Crystal  Space group  Method  Lowest q = 0 optical phonon frequency ν_opt (minus sign if imaginary) [cm⁻¹]
Rb2NaP  P63/mmc  PBEsol  52.66